DFT results

compound & symmetry & case & experiment & functional & result \\
\hline
Nb2O5 & C2 & - & Nb2O5 (phase not stated): density 4.55 g/cm³, cohesive energy 6.85 eV per atom (atomization enthalpy at 298 K, from measured heats, thermochemical cycle) & r²SCAN & density 4.58 g/cm³; energy above competing phases 5 meV/atom; cohesive energy 6.75 eV/atom \\
RbHfSe2 & R-3m & - & - & r²SCAN+rVV10, from the optical spectrum & plasma energy of the free electrons 3.69 eV \\
CaPtP & P-6m2 & - & - & r²SCAN+rVV10 & density 7.48 g/cm³; energy above competing phases 25 meV/atom; cohesive energy 5.21 eV/atom; states at Fermi level 0.39 per eV per atom \\
K3AlF6 & Fm-3m & - & - & r²SCAN+rVV10 & volume 15 Å³/atom \\
AlInF4 & C2/c, #15 & - & - & r²SCAN+rVV10 & net moment 0.0 μB/atom \\
CuTlO2 & Cmcm, #63 & - & - & vdW-DF-cx & density 6.83 g/cm³; energy above competing phases 88 meV/atom \\
Hf3GeO8 & P1, #1 & - & - & r²SCAN & net moment 0.0 μB/atom \\
TaBa2N3 & C2/c, #15 & - & - & an optimally tuned hybrid with spin-orbit coupling & calculated band gap 3.1 eV \\
BaTl2S2 & P-3m1, #164 & - & - & r²SCAN & volume 33 Å³/atom \\
arsenic dioxide (AsO2) & Pnma, #62 & - & - & DD-r²SCANH with spin-orbit coupling & excess of the least direct gap over the band gap by DD-r2SCANH 0.25 eV \\
Ir3Mg2Ge & Cmmm, #65 & - & - & GGA-PBEsol & product of λ and the phonons' mean square energy 39 meV²; logarithmic mean energy of the phonons that couple 15.0 meV \\
La2O(CN2)2 & C2/c & temperature: 300 & - & r²SCAN & lattice thermal conductivity in its best direction at 300 K by the Boltzmann equation in r2SCAN 3.62 W/(m K); mean lattice thermal conductivity with one isotope of each element at 300 K by the Boltzmann equation in r2SCAN 3.33 W/(m K); share of the heat-carrying phonons' scattering that is by four-phonon collisions at 300 K by the Boltzmann equation in r2SCAN 9 %; free path beyond which half of the heat is carried at 300 K by the Boltzmann equation in r2SCAN 29.8 nm \\